r2SCAN run on C2GeV4Zn (#187) finished: lattice parameter a = 2.951 Å, lattice parameter c = 12.53 Å, volumetric mass density = 6.428 g/cm^3, avg. NN distance rNN = 2.174 Å, closest atom–atom distance = 1.996 Å
BEEF-vdW run on FrLiMgTe2 (100) (#119), 6.9 Å film (remark: doubtful: it includes the strain energy of another functional's geometry) finished: surface energy = 0.5 J/m²
PET-MAD-S 1.6 (machine-learned potential) run on Ti8ZnSb2 (C2/m), (110) surface, 7.8 Å film finished: surface energy = 1.9 J/m²
BEEF-vdW run on ε-dititanium nitride (110), 13.9 Å film (remark: doubtful: it includes the strain energy of another functional's geometry) finished: surface energy = 2.5 J/m²
PBEsol run on IrTa (110) (#141), 9.6 Å film finished: DOS within ~0.2 eV of EF = 0.730 states/eV per atom
HISS run on RbK2P (Fm-3m), (110) surface, 16.8 Å film (remark: doubtful: it includes the strain energy of another functional's geometry) finished: surface energy = 0.3 J/m²
rev-vdW-DF2 run on C5MoTiZr3 (#8) finished: DOS within ~0.4 eV of EF = 0.257 states/eV per atom
HSE06@PBE run on BiSbTe3, sheet finished: calculated energy band gap = 1.1 eV